First-principles data

According to GGA-PBEsol, the monoclinic Rb₂SrSn₂Se₄(0 1 0) surface (C2/m) (8.4 Å film) has an E_vac − E_CBM of 2.76 eV. At the LDA level, the monoclinic MgHgSe₂(0 1 0) surface (Cm) (8.6 Å film) shows an E_vac − E_CBM of 4.51 eV. According to rev-vdW-DF2, a two-dimensional (2D) nanosheet of hexagonal Ag₂BrI (P6₃mc) (2 layers) (remark: doubtful) has an E_vac − E_CBM of 5.09 eV. At the GGA-PBEsol level, the tetragonal RbCaCl₃(1 0 0) surface (I4/mcm) (14.7 Å film) shows an E_vac − E_CBM of 2.14 eV.